First-principles data

r2SCAN+rVV10 gives KTlGeSe₂S (space group C2/m) a slope of E_g versus pressure of -73.4 meV/GPa, a calculated volumetric deformation potential of the energy gap of 1.42 eV, a calculated volume deformation potential of the minimum direct band gap of 1.71 eV and a bulk modulus of 19.3 GPa.
r2SCAN+U predicts that Ce₂SF₄ (space group R3̄m) has a mean atomic volume of 15.8 Å³/atom.
r2SCAN+U+rVV10 gives Cr2MoO8 (space group Cmm2) a calculated electronic band gap of 1.21 eV.
DFT-r2SCAN predicts that Pd₁₄InBi (space group P4/mmm) has a mean atomic volume of 15.7 Å³/atom.